Within r2SCAN, the complex formed by an arsenic atom occupying a silicon lattice site and a vanadium atom occupying a silicon lattice site in 4H-silicon carbide (#186) (lowest-energy configuration for each charge state) (remark: the pair may not be bound; not checked against measurements) is found to have a lowest principal value of the elastic dipole (positive if it expands the crystal) (charge +2, Fermi level at the valence band top) of -1.1 eV, a middle principal value of the elastic dipole (positive if it expands the crystal) (charge +2, Fermi level at the valence band top) of 10.3 eV and a highest principal value of the elastic dipole (positive if it expands the crystal) (charge +2, Fermi level at the valence band top) of 10.3 eV.
Within r2SCAN, interstitial Ga in wurtzite BeO (P63mc) (in the lowest form on its migration path) (remark: a rival form or path lies close; not checked against measurements) is found to have a lowest principal value of the elastic dipole (positive if it expands the crystal) (charge +1, Fermi level at the valence band top) of 17.1 eV, a middle principal value of the elastic dipole (positive if it expands the crystal) (charge +1, Fermi level at the valence band top) of 25.5 eV and a highest principal value of the elastic dipole (positive if it expands the crystal) (charge +1, Fermi level at the valence band top) of 43.9 eV.